crystal; symmetry; case; method; remark; result
N2H4 adsorbed on the (0001) face of ruthenium with an existing adlayer of 1.9 acac/nm²; -; 1.59 nm² cell, acac: acetylacetonate; rev-vdW-DF2; -; "smallest bond length between N of the adsorbate and Ru of the surface 2.16 Å; d(N–H) in the adsorbate 1.03 Å; d(N–N) in the adsorbate 1.47 Å"
the gas-phase dissociative electron attachment e⁻ + BH2Me → BH2 + CH3⁻; -; -; r2SCAN-D4//ωB97X-D3(BJ); not checked against measurements; thermodynamic energy threshold E_thr at 0 K 4.34 eV
monoclinic hafnia; -; Ni_{Hf} defect, charge +1, spin 1/2, about C1 symmetry, nucleus: O with 1 Ni at 1.85 Å and 2 Hf at 2.10 to 2.14 Å, 2.55 Å from the atom with the most spin; r2SCAN on HSE06 geometries; "a lower, rearranged state exists; the ground state is unsure; in a test radical the isotropic part was over 25% off the all-electron value"; "¹⁷O Fermi contact term -10.9 MHz; oxygen-17 anisotropic hyperfine constant b, defined by A∥ = a + 2b -9.33 MHz"
4H-SiC; P63mc; interstitial Mo; G0W0@r2SCAN + r2SCAN relaxation energies; "a lower state may be missing; less sure for a partly filled d or f shell; the host's gap may be too narrow; not converged with the cell's size; not checked against measurements"; "(+2/+1) level relative to the valence band maximum 1.05 eV; (+1/0) level relative to the valence band maximum 2.02 eV"
a-InGaZnO4 obtained at a quenching rate of 3 K ps⁻¹; -; "H atom (of a hydroxyl; nearest O at 0.976 and 2.15 Å; its O has Ga at 1.94 Å (which has 4 O), In at 2.29 Å (5 O), In at 2.59 Å (6 O)) at an O vacancy holding two H (charge +2; as one H on metal and a hydroxyl; the missing O was bonded to 2 In, 1 Ga and 1 Zn; nearest metals Ga at 1.9 Å, Zn at 2.1 Å, In at 2.3 Å, In at 2.5 Å and Zn at 3.3 Å)"; r2SCAN meta-GGA; "such values missed their lab check, which had only other elements; a learned potential made the glass"; "²H C_Q 0.264 MHz; electric field gradient asymmetry parameter 0.06"
amorphous In-Ga-Zn oxide (In:Ga:Zn = 4:1:1); -; "O atom (bonded to 4 In and 1 Zn; 3.77 Å from the defect) at interstitial H (charge +1; as a hydroxyl; nearest metals In at 2.7 Å, Ga at 2.7 Å, In at 2.7 Å, In at 2.8 Å and In at 2.9 Å)"; r2SCAN meta-GGA; "not checked against measurements; a learned potential made the glass; without the cell's charged background, about 0.2 eV higher per unit of positive charge; with the core hole its sign may differ"; "ΔEB(O 1s, initial state) with respect to the pristine-film O average 0.12 eV; initial-state O 1s core-level binding energy shift relative to the same atom in the defect-free structure 0.10 eV"
hydrogenated amorphous silicon carbonitride (SiCN:H) with 39% H (modelled as Si36N22C28H54); -; reaction Si-N + HF → Si-F + H-N of one molecule with one Si-N bond, at one 1.73 Å bond picked as typical, with the attacked Si bonded to 1 H and 3 N, and the leaving N to 3 Si at angles of 100° and 131° to the bond; PBE0-D3(BJ) on r2SCAN+rVV10 geometries; "not checked against measurements; the glass is a bond-switching model"; encounter complex energy relative to the infinitely separated molecule and glass -0.51 eV
O vacancy near the interface of SiO2 on the polar faces of GaN; -; 4.8 Å into amorphous SiO2 from interface 2 (N face, (000-1), of GaN), site bonded to 2 Si, EF at the GaN VBM, relative to O2 molecules; r2SCAN meta-GGA; "one site in one model; not checked against measurements"; "ΔHf (q = +1) 5.14 eV; ΔHf (q = 0) 5.56 eV"